Calculated properties

Crystal  Method  Adsorption zero-point energy difference, adsorbed minus free state [eV]  q_ads (Bader) [e]  Adsorption-induced work function change at a coverage of one adsorbate per 1.47 nm² [eV]  Highest adsorbate normal-mode frequency (harmonic approximation) [cm⁻¹]
ZrF3 adsorbed on the ZrAl3(110) surface, D0₂₃ structure, Al-terminated  rev-vdW-DF2  0.04  -0.67  0.58  606